| formula | symmetry | method | alloy formation enthalpy from the P-4m2 parent compounds In2PAs and Ga2PAs [meV/atom] |
|---|---|---|---|
| ordered In0.75Ga0.25P0.5As0.5 | Fmm2 | PBE+D4 | 10.52 |